Q: What does DFT-r2SCAN give for an In atom (bonded to 6 O; 3.88 Å from the defect) at an O vacancy holding one H (charge +1; as H on metal; the missing O was bonded to 2 In and 1 Zn; nearest metals In at 2.0 Å, In at 2.2 Å, Zn at 2.6 Å, Ga at 3.4 Å and Ga at 3.6 Å) in amorphous form of InGaZnO4 (remark: not checked against measurements; a learned potential made the glass; includes a lasting rearrangement of the glass; without the cell's charged background, about 0.2 eV higher per unit of positive charge; with the core hole its sign may differ)?
A: The In 1s BE shift (initial state only) vs. mean In BE of the defect-free film is 0.02 eV and the In 1s binding energy shift without final-state effects, relative to the same atom in the absence of the defect is 0.08 eV.

Q: What does DFT-r2SCAN give for an In atom (bonded to 6 O; 3.56 Å from the defect) at an O vacancy holding two H (charge +2; as one H on metal and a hydroxyl; the missing O was bonded to 4 In; nearest metals In at 1.9 Å, In at 2.2 Å, In at 2.3 Å, In at 2.5 Å and In at 3.7 Å) in amorphous form of In2O3 (remark: not checked against measurements; a learned potential made the glass; without the cell's charged background, about 0.2 eV higher per unit of positive charge; with the core hole its sign may differ)?
A: The In 1s BE shift (initial state only) vs. mean In BE of the defect-free film is 0.02 eV and the In 1s binding energy shift without final-state effects, relative to the same atom in the absence of the defect is 0.03 eV.

Task: estimate the DFT-r2SCAN result for an In atom (with a share of the trapped electrons; neighbours O at 2.22, 2.27, 2.31 and 2.62 Å; nearest metal Zn at 2.91 Å; 2.6 Å from the defect) at an O vacancy holding one H (charge -1; as H on metal; the missing O was bonded to 4 In; nearest metals In at 1.7 Å, In at 2.2 Å, In at 2.3 Å, In at 2.6 Å and In at 3.7 Å) in a-In–Ga–Zn–O with cation ratio In:Ga:Zn = 5:1:6 (remark: not checked against measurements; a learned potential made the glass; it may ionize in a larger cell; metals trap two of the electrons, and in HSE06 such forms are almost never as stable as charge +1; without the cell's charged background, about 0.2 eV higher per unit of positive charge; with the core hole its sign may differ).
Answer: In 1s BE shift (initial state only) vs. mean In BE of the defect-free film 0.37 eV and In 1s binding energy shift without final-state effects, relative to the same atom in the absence of the defect -0.08 eV

Task: estimate the DFT-r2SCAN result for an In atom (bonded to 5 O; to 6 O without the defect; 2.50 Å from the defect) at an O vacancy holding one H (charge +1; as H on metal; the missing O was bonded to 3 In and 1 Zn; nearest metals Zn at 1.8 Å, In at 2.2 Å, In at 2.3 Å, In at 2.5 Å and In at 3.6 Å) in a-In–Ga–Zn–O with cation ratio In:Ga:Zn = 5:1:3 (remark: not checked against measurements; a learned potential made the glass; without the cell's charged background, about 0.2 eV higher per unit of positive charge; with the core hole its sign may differ).
Answer: In 1s BE shift (initial state only) vs. mean In BE of the defect-free film 0.62 eV and In 1s binding energy shift without final-state effects, relative to the same atom in the absence of the defect 0.41 eV

Task: estimate the DFT-r2SCAN result for an In atom (bonded to 5 O; 3.49 Å from the defect) at an O vacancy holding one H (charge +1; as H on metal; the missing O was bonded to 2 In, 1 Ga and 1 Zn; nearest metals In at 2.1 Å, Ga at 2.1 Å, In at 2.2 Å, Zn at 2.4 Å and Zn at 3.4 Å) in amorphous In-Ga-Zn oxide (In:Ga:Zn = 4:1:1) (remark: not checked against measurements; a learned potential made the glass; without the cell's charged background, about 0.2 eV higher per unit of positive charge; with the core hole its sign may differ).
Answer: In 1s BE shift (initial state only) vs. mean In BE of the defect-free film 0.13 eV and In 1s binding energy shift without final-state effects, relative to the same atom in the absence of the defect 0.09 eV

Q: What does DFT-r2SCAN give for an In atom (bonded to 6 O; 4.00 Å from the defect) at an O vacancy holding two H (charge 0; as two H on metals; the missing O was bonded to 2 In and 2 Zn; nearest metals Zn at 1.9 Å, In at 2.2 Å, Zn at 2.5 Å, In at 2.5 Å and Zn at 3.0 Å) in a-In–Ga–Zn–O with cation ratio In:Ga:Zn = 3:1:1 (remark: not checked against measurements; a learned potential made the glass; with the core hole its sign may differ)?
A: The In 1s BE shift (initial state only) vs. mean In BE of the defect-free film is -0.11 eV and the In 1s binding energy shift without final-state effects, relative to the same atom in the absence of the defect is -0.02 eV.

Task: estimate the DFT-r2SCAN result for an In atom (neighbours O at 2.00, 2.04, 2.23 and 2.39 Å; H at 1.81 Å; nearest metal Ga at 3.26 Å; 1.63 Å from the defect) at an O vacancy holding one H (charge -1; as H on metal; the missing O was bonded to 3 In; nearest metals In at 1.6 Å, In at 2.1 Å, Ga at 3.1 Å, In at 3.5 Å and In at 3.6 Å) in non-crystalline In-Ga oxide of metal composition In:Ga = 1:1 (remark: not checked against measurements; a learned potential made the glass; it may ionize in a larger cell; metals trap two of the electrons, and in HSE06 such forms are almost never as stable as charge +1; without the cell's charged background, about 0.2 eV higher per unit of positive charge; with the core hole its sign may differ).
Answer: In 1s BE shift (initial state only) vs. mean In BE of the defect-free film 0.20 eV and In 1s binding energy shift without final-state effects, relative to the same atom in the absence of the defect 0.54 eV

Task: estimate the DFT-r2SCAN result for an In atom (bonded to 5 O; 3.96 Å from the defect) at an O vacancy (charge +2; the missing O was bonded to 1 In, 1 Ga and 1 Zn; nearest metals Zn at 2.1 Å, Ga at 2.4 Å, In at 2.5 Å, In at 3.0 Å and Zn at 3.0 Å) in a-In–Ga–Zn–O with cation ratio In:Ga:Zn = 4:2:3 (remark: not checked against measurements; a learned potential made the glass; without the cell's charged background, about 0.2 eV higher per unit of positive charge; with the core hole its sign may differ).
Answer: In 1s BE shift (initial state only) vs. mean In BE of the defect-free film -0.39 eV and In 1s binding energy shift without final-state effects, relative to the same atom in the absence of the defect 0.08 eV

Task: estimate the DFT-r2SCAN result for an In atom (bonded to 6 O; 2.74 Å from the defect) at interstitial H (charge -1; as a hydroxyl; nearest metals In at 2.6 Å, Zn at 2.7 Å, In at 2.7 Å, In at 2.7 Å and In at 2.8 Å) in a-In–Ga–Zn–O with cation ratio In:Ga:Zn = 2:1:2 (remark: not checked against measurements; a learned potential made the glass; it may ionize in a larger cell; metals trap two of the electrons, and in HSE06 such forms are almost never as stable as charge +1; includes a lasting rearrangement of the glass; without the cell's charged background, about 0.2 eV higher per unit of positive charge; with the core hole its sign may differ).
Answer: In 1s BE shift (initial state only) vs. mean In BE of the defect-free film -0.17 eV and In 1s binding energy shift without final-state effects, relative to the same atom in the absence of the defect 0.28 eV

Q: What does DFT-r2SCAN give for an In atom (neighbours O at 2.08, 2.14, 2.19, 2.19, 2.22 and 2.38 Å; nearest metal Zn at 3.18 Å) in a-In–Ga–Zn–O with cation ratio In:Ga:Zn = 2:1:1 (defect-free, melt-quenched sample 1) (remark: not checked against measurements; a learned potential made the glass)?
A: The In 1s BE shift (initial state only) vs. mean In BE of the defect-free film is -0.26 eV.

Task: estimate the DFT-r2SCAN result for an In atom (bonded to 6 O; to 4 O without the defect; 3.44 Å from the defect) at an O vacancy (charge +2; the missing O was bonded to 3 In; nearest metals In at 1.7 Å, In at 2.3 Å, In at 2.4 Å, In at 3.1 Å and In at 3.3 Å) in a-In–Ga–Zn–O with cation ratio In:Ga:Zn = 10:1:1 (remark: not checked against measurements; a learned potential made the glass; includes a lasting rearrangement of the glass; without the cell's charged background, about 0.2 eV higher per unit of positive charge; with the core hole its sign may differ).
Answer: In 1s BE shift (initial state only) vs. mean In BE of the defect-free film 0.38 eV and In 1s binding energy shift without final-state effects, relative to the same atom in the absence of the defect -0.25 eV

Task: estimate the DFT-r2SCAN result for an In atom (bonded to 5 O; 3.78 Å from the defect) at an O vacancy (charge 0; the missing O was bonded to 1 In and 3 Zn; nearest metals In at 1.7 Å, Zn at 2.0 Å, Zn at 2.3 Å, Zn at 2.5 Å and Zn at 3.4 Å) in a-In–Ga–Zn–O with cation ratio In:Ga:Zn = 3:1:2 (remark: not checked against measurements; a learned potential made the glass; it may ionize in a larger cell; with the core hole its sign may differ).
Answer: In 1s BE shift (initial state only) vs. mean In BE of the defect-free film 0.33 eV and In 1s binding energy shift without final-state effects, relative to the same atom in the absence of the defect 0.14 eV